Computed values

Q: What does HSE06 give for Sc2GeSiO7 [Cm] ((001) in-plane biaxial strain of -1.6%) (remark: doubtful: it includes the strain energy of another functional's geometry)?
A: The E(ε) − E(0) is 6.121 meV per atom.

Task: estimate the MACE-MPA-0 (machine-learned potential) result for orthorhombic SrSnO3 [Pnma] (uniaxial strain ε = +1% along [010]).
Answer: E(ε) − E(0) 0.797 meV per atom and uniaxial stress (tension positive) 1.845 GPa

Q: What does PET-OMat-S (machine-learned potential) give for Pb6SSe3Te2 [Pm] (uniaxial strain ε = +1.5% along [001])?
A: The E(ε) − E(0) is 0.530 meV per atom and the uniaxial stress (tension positive) is 0.364 GPa.

Q: What does SCAN give for Ba2TiSnO6 [P4/mmm] (+0.8% biaxial strain in the (001) plane)?
A: The E(ε) − E(0) is 1.709 meV per atom and the mean biaxial stress (tension positive) is 2.666 GPa.